We ran SevenNet-l3i5 (machine-learned potential) on orthorhombic copper manganese tin sulfide (space group #39) and found that its minimum optical phonon frequency ω_min at the Γ point (imaginary modes negative) is 38.57 cm-1.
When tetragonal Sc4SbTe2Se (space group #139) is calculated with MACE-MPA-0 (machine-learned potential), the minimum optical phonon frequency ω_min at the Γ point (imaginary modes negative) is 21.81 cm-1.
We ran PBEsol on tetragonal Ta8Pb (space group #139) and found that its minimum optical phonon frequency ω_min at the Γ point (imaginary modes negative) is 58.61 cm-1.
We ran r2SCAN on Re3Si (space group Fm-3m) and found that its minimum optical phonon frequency ω_min at the Γ point (imaginary modes negative) is 134.8 cm-1.
We ran PET-MAD-S 1.6 (machine-learned potential) on trigonal BaAgAlF6 (space group #149) and found that its minimum optical phonon frequency ω_min at the Γ point (imaginary modes negative) is -41.20 cm-1.
When Ba2MgZnN (space group P4/mmm) is calculated with HSE06, the minimum optical phonon frequency ω_min at the Γ point (imaginary modes negative) is 35.75 cm-1.
We ran MACE-MPA-0 (machine-learned potential) on AuCuSO (space group R3m) and found that its minimum optical phonon frequency ω_min at the Γ point (imaginary modes negative) is -97.13 cm-1.
When tetragonal CoNiAl2 (space group #123) is calculated with HSE12, the minimum optical phonon frequency ω_min at the Γ point (imaginary modes negative) is 178.5 cm-1.
We ran HSE06 on Mg2NiCd (space group Fm-3m) and found that its minimum optical phonon frequency ω_min at the Γ point (imaginary modes negative) is 79.40 cm-1.
We ran MACE-MPA-0 (machine-learned potential) on Y3TaSe7 (space group Cmcm) and found that its minimum optical phonon frequency ω_min at the Γ point (imaginary modes negative) is -59.51 cm-1.
We ran PET-MAD-S 1.6 (machine-learned potential) on Zn6SnSiNF (space group F-43m) and found that its minimum optical phonon frequency ω_min at the Γ point (imaginary modes negative) is -157.1 cm-1.
We ran N12 on hexagonal KBaBi (space group #189) and found that its minimum optical phonon frequency ω_min at the Γ point (imaginary modes negative) is 42.04 cm-1.
We ran r²SCAN+D3(BJ) on monoclinic C14H8S6 (space group #14) (external pressure of 3 GPa) and found that its minimum optical phonon frequency ω_min at the Γ point (imaginary modes negative) is 21.05 cm-1.
When wurtzite magnesium selenide (space group #186) is calculated with PBEsol, the minimum optical phonon frequency ω_min at the Γ point (imaginary modes negative) is 53.79 cm-1, the direction-averaged optical dielectric constant is 4.725, the mean long-wavelength refractive index is 2.174 and the extraordinary minus ordinary refractive index is 0.031. When MgSe (phase not stated) is measured, the refractive index is 2.42 (at 589 nm). When MgSe (rock-salt, Fm-3m) is measured, the electronic permittivity is 5.95.
We ran SevenNet-l3i5 (machine-learned potential) on Ta6MoW4Fe (space group Imm2) and found that its minimum optical phonon frequency ω_min at the Γ point (imaginary modes negative) is 66.34 cm-1.
We ran MACE-MPA-0 (machine-learned potential) on SrPdSb2O6 (space group R3) and found that its minimum optical phonon frequency ω_min at the Γ point (imaginary modes negative) is 79.67 cm-1.
When AuCu3-type YSn3 (space group #221) is calculated with WC, the minimum optical phonon frequency ω_min at the Γ point (imaginary modes negative) is 73.98 cm-1.
We ran PBEsol on cubic LaAuCu4 (space group #216) and found that its minimum optical phonon frequency ω_min at the Γ point (imaginary modes negative) is 82.39 cm-1.
When monoclinic NaAuTeSe2 (space group #15) is calculated with PBEsol, the minimum optical phonon frequency ω_min at the Γ point (imaginary modes negative) is 29.60 cm-1.
When rhombohedral Al7P2AsSb4 (space group #160) is calculated with PET-MAD-S 1.6 (machine-learned potential), the minimum optical phonon frequency ω_min at the Γ point (imaginary modes negative) is 33.25 cm-1.
We ran MACE-MPA-0 (machine-learned potential) on tetragonal PbTa7O9 (space group #123) and found that its minimum optical phonon frequency ω_min at the Γ point (imaginary modes negative) is -64.81 cm-1.
When tetragonal HfPdCo (space group #107) is calculated with PET-OMat-S (machine-learned potential), the minimum optical phonon frequency ω_min at the Γ point (imaginary modes negative) is 116.6 cm-1.
We ran PBEsol on Mn5Ga6 (space group Immm) and found that its minimum optical phonon frequency ω_min at the Γ point (imaginary modes negative) is 69.92 cm-1.
When monoclinic BaMg2Si2O7 (space group #15) (+2% [100] uniaxial strain) is calculated with r2SCAN, the minimum optical phonon frequency ω_min at the Γ point (imaginary modes negative) is 57.79 cm-1, the direction-averaged optical dielectric constant is 2.727 and the mean long-wavelength refractive index is 1.651.
We ran PBEsol on tetragonal Hf5IrGa2 (space group #139) and found that its minimum optical phonon frequency ω_min at the Γ point (imaginary modes negative) is 83.72 cm-1.
When tetragonal MoRh2 (space group #139) is calculated with MACE-MPA-0 (machine-learned potential), the minimum optical phonon frequency ω_min at the Γ point (imaginary modes negative) is 118.9 cm-1.
We ran PET-MAD-S 1.6 (machine-learned potential) on rhombohedral SnHg4Se2Te3 (space group #160) and found that its minimum optical phonon frequency ω_min at the Γ point (imaginary modes negative) is -50.50 cm-1.
We ran rVV10 on monoclinic C10H16N4O4 (space group #14) (external pressure of 1 GPa) and found that its minimum optical phonon frequency ω_min at the Γ point (imaginary modes negative) is 23.86 cm-1.
When tetragonal Pd9AuSn2 (space group #123) is calculated with PET-OMat-S (machine-learned potential), the minimum optical phonon frequency ω_min at the Γ point (imaginary modes negative) is 56.77 cm-1.
We ran PBEsol on orthorhombic ordered Ga2Te0.75Se0.25 (space group #38) and found that its minimum optical phonon frequency ω_min at the Γ point (imaginary modes negative) is -53.07 cm-1.
We ran PBEsol on trigonal Ca2PdAu3In2 (space group #156) and found that its minimum optical phonon frequency ω_min at the Γ point (imaginary modes negative) is 50.94 cm-1.
When cubic TiCoPtZn (space group #216) is calculated with PBEsol (remark: not the ground state), the minimum optical phonon frequency ω_min at the Γ point (imaginary modes negative) is 160.8 cm-1.